Simulation summary

Compound & Symmetry & System & Theory & WF [eV] \\
\hline
tetragonal Ru4Sc2La3KAs4O5(001) surface & P4/mmm & - & r²SCAN & 1.97 \\
Pd5Al3 & Pbam & (100) surface & r²SCAN & 4.47 \\
monoclinic Ti2MgN3(131) surface & C2/m & - & r²SCAN & 2.93 \\
Li3Cu2Zn4 & P-3m1 & (01-11) surface & r²SCAN & 3.04 \\
trigonal Rh2NiY3(11-21) surface & P-3m1 & spin-restricted & r²SCAN & 2.97 \\
Mg2Al3Si5 & P4/mmm & (101) surface & r²SCAN & 4.05 \\
cubic InTa6Sb(201) surface & Pm-3 & - & GGA-PBEsol & 4.38 \\
rhombohedral BiLa9P6S2(2-1-16) surface & R-3 & - & r²SCAN & 3.01 \\